DFT results

LC-ωPBE-D3(BJ)/SMD//B3LYP-D4 predicts that the aqueous cleavage of the Si-O bond of Si(OH)3-OH by acetic acid (3 further explicit waters, etchant at 1 mol/L, associative path) (remark: this method missed its lab check) has a ΔGIM relative to the sum of the isolated reactants (adduct intermediate, T = 25 °C) of 51.2 kJ mol⁻¹.